First-principles data

Within LDA, intermetallic IrZnCuGa in F4̄3m, #216 is found to have a volume per atom of 13 Å3/atom. the yttrium gold germanide YAu₂Ge₂ in I4/mmm, #139 was studied in PBEsol, where its min. optical phonon freq. at Γ (imag. as negative) equals 21.39 cm⁻¹. Within PBEsol, In2SnI4 in C2/m (at 1.5 GPa) is found to have a volume per atom of 34 Å3/atom. Within HSEsol, CdInGaSe₂Te₂ in C2, #5 (under 4 GPa pressure) is found to have a volume per atom of 27 Å3/atom. Within PBEsol, Ca₂AsF in Pmmn, #59 is found to have a min. optical phonon freq. at Γ (imag. as negative) of 78.63 cm⁻¹. Within PBEsol, ScAsS3 in R3c is found to have an elastic constant C13 of 12.25 GPa, an elastic constant C33 of 34.64 GPa, an elastic constant C44 of 19.92 GPa, a Poisson's ratio (Voigt–Reuss–Hill average) of 0.220, a longitudinal sound speed in the polycrystalline material of 3.811 km/s and a polycrystalline transverse sound velocity of 2.282 km/s. intermetallic Ta₃Pd₂ in I4/mmm, #139 (+2% (001) biaxial strain) was studied in r2SCAN+SOC, where its volume per atom equals 17 Å3/atom. Within LDA, the lead zinc oxide Pb₂ZnO₃ in Immm, #71 is found to have a min. optical phonon freq. at Γ (imag. as negative) of -85.50 cm⁻¹.